Computed values

Crystal & Space group & Theory & Result \\
\hline
C$_2$LiO$_6$Y & C2/c & r²SCAN with spin–orbit coupling & valence-band spin splitting 0.00 meV; valence-band spin-splitting constant 0.00 eV Å; magnitude of the conduction-band spin splitting 0.00 meV; SOC-induced spin-splitting parameter α (conduction band) 0.00 eV Å \\
Ca$_2$Nb$_2$O$_7$ & Cmc2$_1$ & r²SCAN with spin–orbit coupling & valence-band spin splitting 0.00 meV; magnitude of the conduction-band spin splitting 0.00 meV; SOC-induced spin-splitting parameter α (conduction band) 0.07 eV Å \\
O$_2$Sb$_2$Sr$_5$ & Ima2 & r²SCAN with spin–orbit coupling & valence-band spin splitting 11 meV; valence-band spin-splitting constant 0.45 eV Å; magnitude of the conduction-band spin splitting 0.00 meV \\
CsN$_2$V & Fd$\bar{3}$m & r²SCAN with spin–orbit coupling & valence-band spin splitting 0.00 meV; valence-band spin-splitting constant 0.00 eV Å; magnitude of the conduction-band spin splitting 0.00 meV; SOC-induced spin-splitting parameter α (conduction band) 0.00 eV Å \\
K$_2$Li$_{12}$Te$_7$ & P$\bar{3}$ & r²SCAN with spin–orbit coupling & valence-band spin splitting 0.00 meV; valence-band spin-splitting constant 0.00 eV Å; magnitude of the conduction-band spin splitting 0.00 meV; SOC-induced spin-splitting parameter α (conduction band) 0.00 eV Å \\
KNaCu2Se2 & P-3m1 & r²SCAN with spin–orbit coupling & valence-band spin splitting 0.00 meV; valence-band spin-splitting constant 0.00 eV Å; magnitude of the conduction-band spin splitting 0.00 meV; SOC-induced spin-splitting parameter α (conduction band) 0.00 eV Å \\
In$_3$O$_7$Ta & P$\bar{1}$ & r²SCAN with spin–orbit coupling & valence-band spin splitting 0.00 meV; valence-band spin-splitting constant 0.00 eV Å; magnitude of the conduction-band spin splitting 0.00 meV; SOC-induced spin-splitting parameter α (conduction band) 0.00 eV Å \\
Au$_2$Rb$_3$Sb$_2$Tl & Pm & r²SCAN with spin–orbit coupling & valence-band spin splitting 24 meV; valence-band spin-splitting constant 0.40 eV Å; magnitude of the conduction-band spin splitting 31 meV; SOC-induced spin-splitting parameter α (conduction band) 0.50 eV Å \\
H$_8$Mg$_2$OsRa & P4$_2$/mmc & r²SCAN with spin–orbit coupling & valence-band spin splitting 0.00 meV; valence-band spin-splitting constant 0.00 eV Å; magnitude of the conduction-band spin splitting 0.00 meV; SOC-induced spin-splitting parameter α (conduction band) 0.00 eV Å \\
Zr2Ir2BiSb & Pm & r²SCAN with spin–orbit coupling & valence-band spin splitting 0.00 meV; magnitude of the conduction-band spin splitting 0.00 meV \\
Cs6BrCl5 & C2/m & r²SCAN with spin–orbit coupling & valence-band spin splitting 0.00 meV; valence-band spin-splitting constant 0.00 eV Å; magnitude of the conduction-band spin splitting 0.00 meV; SOC-induced spin-splitting parameter α (conduction band) 0.00 eV Å \\
Br$_6$Cs$_2$SbTl & P2$_1$/c & r²SCAN with spin–orbit coupling & valence-band spin splitting 0.00 meV; valence-band spin-splitting constant 0.00 eV Å; magnitude of the conduction-band spin splitting 0.00 meV; SOC-induced spin-splitting parameter α (conduction band) 0.00 eV Å \\
Br$_2$GeN$_2$ & C2/m & r²SCAN with spin–orbit coupling & valence-band spin splitting 0.00 meV; valence-band spin-splitting constant 0.00 eV Å; magnitude of the conduction-band spin splitting 0.00 meV; SOC-induced spin-splitting parameter α (conduction band) 0.00 eV Å \\
CuKNa$_2$O$_2$ & I4mm & r²SCAN with spin–orbit coupling & valence-band spin splitting 0.00 meV; magnitude of the conduction-band spin splitting 0.00 meV \\
AgCeF$_5$ & C2/c & r²SCAN with spin–orbit coupling & valence-band spin splitting 0.00 meV; valence-band spin-splitting constant 0.00 eV Å; magnitude of the conduction-band spin splitting 0.00 meV; SOC-induced spin-splitting parameter α (conduction band) 0.00 eV Å \\
Ba$_2$N$_4$SrW & Pmn2$_1$ & r²SCAN with spin–orbit coupling & valence-band spin splitting 0.00 meV; valence-band spin-splitting constant 0.08 eV Å; magnitude of the conduction-band spin splitting 0.00 meV \\
AtLi$_2$Na$_3$O$_6$ & C2/m & r²SCAN with spin–orbit coupling & valence-band spin splitting 0.00 meV; valence-band spin-splitting constant 0.00 eV Å; magnitude of the conduction-band spin splitting 0.00 meV; SOC-induced spin-splitting parameter α (conduction band) 0.00 eV Å \\
CsI$_2$ & C2/m & r²SCAN with spin–orbit coupling & valence-band spin splitting 0.00 meV; valence-band spin-splitting constant 0.00 eV Å; magnitude of the conduction-band spin splitting 0.00 meV; SOC-induced spin-splitting parameter α (conduction band) 0.00 eV Å \\
H$_6$Na$_2$Pd & Fm$\bar{3}$m & r²SCAN with spin–orbit coupling & valence-band spin splitting 0.00 meV; valence-band spin-splitting constant 0.00 eV Å; magnitude of the conduction-band spin splitting 0.00 meV; SOC-induced spin-splitting parameter α (conduction band) 0.00 eV Å \\
AgBiF$_4$ & I4$_1$md & r²SCAN with spin–orbit coupling & valence-band spin splitting 20 meV; magnitude of the conduction-band spin splitting 830 meV \\
BrCdO$_4$Tc & C2/m & r²SCAN with spin–orbit coupling & valence-band spin splitting 0.00 meV; valence-band spin-splitting constant 0.00 eV Å; magnitude of the conduction-band spin splitting 0.00 meV; SOC-induced spin-splitting parameter α (conduction band) 0.00 eV Å \\
HfO$_6$PbRa$_2$ & Fm$\bar{3}$m & r²SCAN with spin–orbit coupling & valence-band spin splitting 0.00 meV; valence-band spin-splitting constant 0.00 eV Å; magnitude of the conduction-band spin splitting 0.00 meV; SOC-induced spin-splitting parameter α (conduction band) 0.00 eV Å \\
O$_{14}$P$_2$Pb$_2$Te$_2$Zn$_3$ & P2$_1$/c & r²SCAN with spin–orbit coupling & valence-band spin splitting 0.00 meV; valence-band spin-splitting constant 0.00 eV Å; magnitude of the conduction-band spin splitting 0.00 meV; SOC-induced spin-splitting parameter α (conduction band) 0.00 eV Å \\
trigonal K3Ag2CeCl9 (potassium silver cerium chloride) & P-3m1 & r²SCAN with spin–orbit coupling & valence-band spin splitting 0.00 meV; valence-band spin-splitting constant 0.00 eV Å; magnitude of the conduction-band spin splitting 0.00 meV; SOC-induced spin-splitting parameter α (conduction band) 0.00 eV Å \\